When C16H10ZnN4O2 (P-1) (-2.4% uniaxial strain along [100]) is calculated with RS-DDH, the computed band gap is 4.54 eV. We ran MS1 on VCoGe2 (P4/nmm) (-1% biaxial strain in the (001) plane) and found that its computed band gap is 0.00 eV. When Ba3SnS4 (P4/mmm) is calculated with DD-PBE0, the computed band gap is 1.52 eV. When BaRu2SbP (I4mm) (on the lattice of BaRu2AsP) is calculated with r²SCAN-L, the computed band gap is 0.00 eV. We ran HSE06 on FeCoPd6 (P4/mmm) (at 7.5 GPa) and found that its computed band gap is 0.00 eV. We ran HSE06 on NaTaF6 (P42/mcm) (+6.75% shear strain between [001] and [110]) and found that its computed band gap is 8.46 eV. When Ta2Se3 (P21/m) (+1.5% biaxial strain in the (100) plane, other dimensions held) is calculated with r²SCAN+SOC, the computed band gap is 0.00 eV. We ran HSE06 on ordered LaFeSi0.5Ge1.5 (P-1) and found that its computed band gap is 0.00 eV. When IrAgCu2Al4 (P3m1) (-1.6% uniaxial strain along [0001]) is calculated with optB88-vdW, the computed band gap is 0.00 eV. We ran mBEEF on Ca4Ag3Ge (R-3m) and found that its computed band gap is 0.00 eV. We ran PBEsol on CuPdAgIn (Pmm2) and found that its computed band gap is 0.00 eV. We ran r²SCAN-L on Hf2MnS4 (C2/m) and found that its computed band gap is 0.00 eV. We ran r2SCAN on SrAu2Ga2 (P4/nmm) (at 3 GPa) and found that its computed band gap is 0.00 eV. When PtCu3 (P4/nmm) (+2.4% biaxial strain in the (001) plane) is calculated with MS2, the computed band gap is 0.00 eV. Experiment gives unstrained PtCu3 (disordered fcc (A1), Fm-3m) a band gap of 0 eV (metallic, no gap). When Au6Mn5 (Immm) (at 16 GPa) is calculated with PBEsol+DMFT, the computed band gap is 0.00 eV. We ran optB88-vdW on TaRh (P4/mmm) and found that its computed band gap is 0.00 eV. Experimentally, TaRh (phase not stated) has a band gap of 0 eV (a metal, no gap). We ran HSE06 on ordered Sr0.5Ca0.5Pt3In2 (P6/mmm) and found that its computed band gap is 0.00 eV. When ScGe3BiTe6 (R3m) (at 2 GPa) is calculated with v2-sregTM, the computed band gap is 0.00 eV. When Ba2CaS3 (P-3m1) (on the lattice of Ba2SrS3) is calculated with HSE06, the computed band gap is 3.17 eV. We ran TASK on FeGa4Al (I4/mcm) and found that its computed band gap is 0.00 eV. When GdAg2In (Fm-3m) (+6.75% shear strain between [110] and [001]) is calculated with HISS, the computed band gap is 0.00 eV. We ran HISS on BeZnSeTe (Ima2) and found that its computed band gap is 2.75 eV. When BaAgCuSb2 (P4/nmm) is calculated with MS0, the computed band gap is 0.00 eV. We ran PBEsol+DMFT on RhZn2Ga (P21/m) (-1% biaxial strain in the (001) plane) and found that its computed band gap is 0.00 eV. When AgNaIn2Se4 (I-42m) is calculated with GW (G0W0 from r²SCAN), the computed band gap is 1.51 eV. When C14H16Cl2N2O6 (P-1) (at 2 GPa) is calculated with rVV10, the computed band gap is 1.34 eV. When CoNiAs (Pnma) is calculated with LDA, the computed band gap is 0.00 eV. We ran GW (G0W0 from r²SCAN) on Mg4Se2I3Br (Cm) and found that its computed band gap is 4.29 eV. We ran r2SCAN on Mn3Ge (Pm-3m) (+3% uniaxial strain along [001], other dimensions held) and found that its computed band gap is 0.00 eV. In the lab, unstrained Mn3Ge (phase not stated) shows a band gap of 0 eV (a metal, no gap). We ran r²SCAN+D3(BJ) on In3BAs2Sb2 (P3m1) and found that its computed band gap is 0.00 eV. When MgBeSe2 (I-42d) is calculated with MS2, the computed band gap is 3.23 eV. When Hg3Mg5S7Se (P3m1) (+1% biaxial strain in the (0001) plane) is calculated with LDA, the computed band gap is 0.71 eV.